| Formula | Symmetry | System | Functional | Remark | Result |
|---|---|---|---|---|---|
| Mo4W3 | #139 | - | DFT-r2SCAN | - | average DOS within approximately ±0.4 eV of the Fermi level 0.522 states/eV per atom |
| NTiW | #109 | P substitutional on N, 1 in every 10 substituted | optB88-vdW | - | average DOS within approximately ±0.4 eV of the Fermi level 0.573 states/eV per atom |
| V6RhPt | Pm-3 | Co substituting for Rh, 1 in 4 | HSE03 | - | average DOS within approximately ±0.4 eV of the Fermi level 0.815 states/eV per atom |
| AgPt6W | #123 | - | MS-B86bl | - | average DOS within approximately ±0.4 eV of the Fermi level 0.678 states/eV per atom |
| Ge3InPt4Y2 | #21 | Ga substitutional on Ge (8-fold site), 1 in every 9 substituted | DFT-PBEsol | - | average DOS within approximately ±0.4 eV of the Fermi level 0.556 states/eV per atom |
| Cu3RhZr4 | #166 | Pt substitutional on Rh, 1 in every 4 substituted | optB88-vdW | - | average DOS within approximately ±0.4 eV of the Fermi level 0.891 states/eV per atom |
| IrSb5Zr10 | #5 | neutral Ir-on-Zr antisite (15-fold site), 32-atom supercell | DFT-r2SCAN | - | average DOS within approximately ±0.4 eV of the Fermi level 0.708 states/eV per atom |
| GaHf2Mn3 | #194 | Pb substitutional on Ga, 1 in every 6 substituted | DFT-HSE06 | - | average DOS within approximately ±0.4 eV of the Fermi level 0.536 states/eV per atom |
| ClHgIn | #139 | Cd substitutional on In, 1 in every 10 substituted | DFT (LDA) | - | average DOS within approximately ±0.4 eV of the Fermi level 0.123 states/eV per atom |
| O8TiV3 | #6 | neutral missing vanadium atom (site 1 of 3), 24-atom supercell | DFT-PBEsol | doubtful: the moment doesn't fit the electron count, so bands are partly filled on this k-mesh | average DOS within approximately ±0.4 eV of the Fermi level 0.292 states/eV per atom; spin polarization near the Fermi level 24.41 %; total magnetization of the cell 0.859 Bohr magnetons; largest single-site spin moment (m_max) 0.214 Bohr magnetons |
| Al3Hf2NiRh2Ti | #38 | - | DFT-r2SCAN | - | average DOS within approximately ±0.4 eV of the Fermi level 0.467 states/eV per atom |
| CaLa3O12Ti4 | #6 | F substitutional on O (site 7 of 8), 1 in every 24 substituted | AM05 | - | average DOS within approximately ±0.4 eV of the Fermi level 0.422 states/eV per atom |
| Ag4Se5Sn2 | #2 | - | DFT-r2SCAN | - | average DOS within approximately ±0.4 eV of the Fermi level 0.464 states/eV per atom |
| Ca4In15La8SnSr4 | #160 | - | DFT (LDA) | - | average DOS within approximately ±0.4 eV of the Fermi level 0.722 states/eV per atom |
| Mo3NbS4Se4 | #25 | Te substitutional on Se (next to 3 Mo), 1 in every 8 substituted | MS-PBEl | - | average DOS within approximately ±0.4 eV of the Fermi level 0.327 states/eV per atom |
| AlCoTi2 | #139 | neutral Al-on-Co antisite, 32-atom supercell | DFT-PBEsol | - | average DOS within approximately ±0.4 eV of the Fermi level 1.030 states/eV per atom; spin polarization near the Fermi level 2.28 %; total magnetization of the cell 2.095 Bohr magnetons; largest single-site spin moment (m_max) 0.533 Bohr magnetons |
| Ti3VC3 | Cmcm | Ta substituting for Ti (site 2 of 2), 1 in 12 | rev-vdW-DF2 | - | average DOS within approximately ±0.4 eV of the Fermi level 0.442 states/eV per atom |
| CN3Nb3W | #156 | B substitutional on N (site 1 of 3), 1 in every 12 substituted | DFT-PBEsol | - | average DOS within approximately ±0.4 eV of the Fermi level 0.254 states/eV per atom |
| Ga2MgPd5 | #139 | neutral missing Pd atom (next to 4 Ga, 2 Mg and 6 Pd), 32-atom supercell | MGGAC | - | average DOS within approximately ±0.4 eV of the Fermi level 0.278 states/eV per atom |
| La2Pt3InGe4 | P-4m2 | - | DFT-r2SCAN | - | average DOS within approximately ±0.4 eV of the Fermi level 0.319 states/eV per atom |
| In6Zr | #225 | - | r²SCAN+rVV10 | - | average DOS within approximately ±0.4 eV of the Fermi level 0.507 states/eV per atom |
| Ir12Ti12YZr11 | #8 | - | r²SCAN+D3(BJ) | - | average DOS within approximately ±0.4 eV of the Fermi level 0.723 states/eV per atom |
| AgAlY | #156 | Cu substitutional on Ag, 1 in every 18 substituted | AM05 | - | average DOS within approximately ±0.4 eV of the Fermi level 0.637 states/eV per atom |
| CN2Ti9Zn3 | #164 | - | HISS | - | average DOS within approximately ±0.4 eV of the Fermi level 0.451 states/eV per atom |